DFT results

Ru-Al compound Ru2Al3 (space group I4/mmm), S bound to the Al vacancy, most stable Al vacancy site, S with 4 Ru and 5 Al neighbors by r²SCAN → shortest sulfur-ruthenium distance 2.33 Å, shortest sulfur-aluminum distance 2.70 Å, distance from S to the nearest ideal Al lattice site (vacant) 0.17 Å